1. low-density amorphous InGaZnO4 (4.75 g/cm³), Zn atom (bonded to 4 O; 3.94 Å from the defect) at interstitial H (charge -1; as a hydroxyl; nearest metals Ga at 2.4 Å, Zn at 2.6 Å, In at 2.6 Å, Ga at 3.0 Å and Ga at 3.1 Å): DFT (r2SCAN) (remark: not checked against measurements; a learned potential made the glass; metals trap two of the electrons, and in HSE06 such forms are almost never as stable as charge +1; includes a lasting rearrangement of the glass; without the cell's charged background, about 0.2 eV higher per unit of positive charge; with the core hole its sign may differ) Zn 1s BE shift (initial state only) vs. mean Zn BE of the defect-free film 0.02 eV, ΔE_B(Zn 1s, initial state) with respect to the same site in the defect-free cell -0.18 eV